| Compound | Space group | System | Functional | Remark | Defect formation energy [eV] |
|---|---|---|---|---|---|
| Si2GeN4 | P21/m, monoclinic | neutral Si vacancy (V(Si)) (site 2 of 2), 42-atom cell, from the pure elements | DFT (r2SCAN) | doubtful: it includes the strain energy of another functional's geometry | 12.0 |